Calculated properties

compound  space group  method  heat of formation [eV atom⁻¹]
AgInP2Se5S  P1  DFT (LDA)  -0.23
cubic HfRh2Zn intermetallic  Fm-3m  DFT-r2SCAN  -0.90